Within PET-OMat-S (machine-learned potential), BaYCu<sub>2</sub>Ga<sub>2</sub> in P-3m1, No. 164 is found to have a volume per atom of 23.1 Å³ per atom. Hf8GaN4 in I4/m was studied in MACE-MPA-0 (machine-learned potential), where its volume per atom equals 15.3 Å³ per atom.